First-principles data

We ran DFT-r2SCAN on Ir₄Sr₂SbAs₃ (P-4m2) and found that its colour CIELAB (L*) is 74, its colour CIELAB (a*) is 5, its colour CIELAB (b*) is 8 and its colour CIELAB (C*) is 9.
When SnIn₂Pd₂RhY₃ (Amm2) is calculated with DFT-r2SCAN, the colour CIELAB (L*) is 75, the colour CIELAB (a*) is -1, the colour CIELAB (b*) is 0.00 and the colour CIELAB (C*) is 1.
When AuAgY₂ (P4/mmm) is calculated with DFT-r2SCAN, the colour CIELAB (L*) is 70, the colour CIELAB (a*) is 4, the colour CIELAB (b*) is 16 and the colour CIELAB (C*) is 17.
We ran DFT-r2SCAN on Cr₄MoW₅ (P4/mmm) and found that its colour CIELAB (L*) is 80, its colour CIELAB (a*) is -1, its colour CIELAB (b*) is -1 and its colour CIELAB (C*) is 1.
We ran DFT-r2SCAN on HfTaN2 (Pbcm) and found that its colour CIELAB (L*) is 65, its colour CIELAB (a*) is -2, its colour CIELAB (b*) is -4 and its colour CIELAB (C*) is 4.
We ran DFT-r2SCAN on Cu₃IrY₄ (Pmm2) and found that its colour CIELAB (L*) is 78, its colour CIELAB (a*) is 0.00, its colour CIELAB (b*) is 6 and its colour CIELAB (C*) is 6.
When Zn₅Sc₄Ca (P4/mmm) is calculated with DFT-r2SCAN, the colour CIELAB (L*) is 75, the colour CIELAB (a*) is 0.00, the colour CIELAB (b*) is 2 and the colour CIELAB (C*) is 2.
When AuIrSc₂ (P4/mmm) is calculated with DFT-r2SCAN, the colour CIELAB (L*) is 70, the colour CIELAB (a*) is 7, the colour CIELAB (b*) is 13 and the colour CIELAB (C*) is 15.
When La2Mg3Ni2Al (Cm) is calculated with DFT-r2SCAN, the colour CIELAB (L*) is 82, the colour CIELAB (a*) is -1, the colour CIELAB (b*) is 0.00 and the colour CIELAB (C*) is 1.
When Sn₄Pd₁₅Nb (P4/mmm) is calculated with DFT-r2SCAN, the colour CIELAB (L*) is 85, the colour CIELAB (a*) is -1, the colour CIELAB (b*) is 5 and the colour CIELAB (C*) is 5.
When Ni₅MgAs₃ (Cmcm) is calculated with DFT-r2SCAN, the colour CIELAB (L*) is 78, the colour CIELAB (a*) is 2, the colour CIELAB (b*) is 9 and the colour CIELAB (C*) is 9.
When Pd₇ZrAs₂ (I4/mmm) is calculated with DFT-r2SCAN, the colour CIELAB (L*) is 80, the colour CIELAB (a*) is -3, the colour CIELAB (b*) is 3 and the colour CIELAB (C*) is 4.
We ran DFT-r2SCAN on PtTi₂P₂ (P6₃/mmc) and found that its colour CIELAB (L*) is 76, its colour CIELAB (a*) is 4, its colour CIELAB (b*) is 1 and its colour CIELAB (C*) is 4.
We ran DFT-r2SCAN on Ni5Zn2GaB2 (P4/mbm) and found that its colour CIELAB (L*) is 78, its colour CIELAB (a*) is -3, its colour CIELAB (b*) is 11 and its colour CIELAB (C*) is 11.
We ran DFT-r2SCAN on Ru2VGa (Fm-3m) and found that its colour CIELAB (L*) is 85, its colour CIELAB (a*) is 1, its colour CIELAB (b*) is -3 and its colour CIELAB (C*) is 3.
We ran DFT-r2SCAN on CoFeGdSi₂ (I-4m2) and found that its colour CIELAB (L*) is 70, its colour CIELAB (a*) is 4, its colour CIELAB (b*) is 1 and its colour CIELAB (C*) is 4.